First-principles data

Formula & Symmetry & Case & Functional & Remark & Result \\
\hline
YBiSe & P4/nmm & S substituting for Se, 25% S & AM05 & doubtful: the k-mesh, or the interpolation on it, may be too coarse & density of states within about 0.4 eV of the Fermi level 0.226 states/eV per atom \\
LiSr4Bi3O12 & Im-3m & - & HSE06 hybrid DFT & - & calculated band gap 2.22 eV \\